Simulation summary

Compound, Symmetry, System, Theory, Remark, Result
HgNbSe3, P21, -, r2SCAN+rVV10, -, cell volume per atom 25.2 Å³ per atom
(0001) rhombohedral TaZr3S8 surface, "R-3m, rhombohedral", -, r2SCAN+rVV10, -, surface energy 0.16 J/m²
monoclinic Sc2BiO5, "Cc, monoclinic", -, r2SCAN+rVV10, -, total magnetic moment per atom 0.00 μ_B/atom
(110) orthorhombic Fe3Mn2 surface, "Cmme, orthorhombic", -, r2SCAN, -, surface energy 2.22 J/m²
hexagonal Mg3SbN, "P6_3/mmc, hexagonal", -, r2SCAN, -, site magnetic moment (max.) 0.16 Bohr magnetons; magnetic polarization J 0.02 T; magnitude of the spin polarisation P at the Fermi energy 43 %
rhombohedral RuInO3, "R3c, rhombohedral", -, r2SCAN, -, ρ_calc 7.57 g cm⁻³; formation energy ΔE_cp relative to the most competing phases 167 meV/atom; cohesive energy (E_coh) 4.74 eV/atom; DOS(E_F) 0.19 per eV per atom
VFeSb, F-43m, -, r2SCAN, -, total magnetic moment per atom 0.00 μ_B/atom
antiperovskite AlFe3C, -, "double counting: fixed, bands: r2scan, kelvin: 600", "r2SCAN+DMFT at 600 K with a fixed double counting, paramagnetic", -, "DMFT bandgap E_g in the PM phase 0.0 eV; max. long-lived local moment m_z (DMFT, PM phase) 0.41 Bohr magnetons"
hexagonal Mn4B3N, "P-6m2, hexagonal", -, r2SCAN, -, bulk modulus 238 GPa
orthorhombic Te2SO7, "Pmn2_1, orthorhombic", -, G0W0 with spin-orbit coupling, -, theoretical energy band gap 5.70 eV
(01-12) rhombohedral GaCo4Ge3 surface, "R3, rhombohedral", -, r2SCAN, -, surface energy 1.41 J/m²
orthorhombic Cd2HgPt3, "Cmmm, orthorhombic", -, r2SCAN, -, bulk modulus 160 GPa
monoclinic NiZn3Te5, "Cm, monoclinic", -, r2SCAN+rVV10, -, formation energy per atom -0.38 eV/atom
triclinic ZnYbTlCl7, "P-1, triclinic", -, r2SCAN, -, site magnetic moment (max.) 0.87 Bohr magnetons; magnetic polarization J 0.00 T; magnetic energy difference ΔE = E_other − E_FM (lowest-energy other order) -4 meV per magnetic atom
Tl2NiGeO5, P21/m, -, r2SCAN+U, -, formation energy per atom -1.27 eV/atom
orthorhombic YSm2LiTe5, "Cmc2_1, orthorhombic", -, r2SCAN+rVV10, 4f levels left out, theoretical minimum vertical gap between the valence and conduction bands 0.89 eV
tetragonal Al8NiCu7S16, "P-4m2, tetragonal", -, PBEsol, -, ρ_calc 3.57 g cm⁻³; formation energy ΔE_cp relative to the most competing phases 27 meV/atom; DOS(E_F) 0.06 per eV per atom
monoclinic FeGeVO5, "C2/c, monoclinic", -, r2SCAN+U, -, ρ_calc 4.51 g cm⁻³; formation energy ΔE_cp relative to the most competing phases 48 meV/atom
orthorhombic Co2MgO3, "Cmcm, orthorhombic", -, r2SCAN+U, -, total magnetic moment per atom 0.00 μ_B/atom
NiP, Cmc21, "(310) surface, no spin", r2SCAN, -, surface energy 0.94 J/m²
rhombohedral Tl3CoO12H12, "R-3, rhombohedral", -, r2SCAN+rVV10, -, formation energy per atom -1.03 eV/atom
MnPd4Te, I4/mmm, -, r2SCAN, -, total magnetic moment per atom 0.00 μ_B/atom
InAlNbTe5, P21, -, r2SCAN+rVV10, -, ρ_calc 5.44 g cm⁻³; formation energy ΔE_cp relative to the most competing phases 23 meV/atom; cohesive energy (E_coh) 3.69 eV/atom
tetragonal Hf2SiN4, "P-4m2, tetragonal", -, r2SCAN, -, total magnetic moment per atom 0.00 μ_B/atom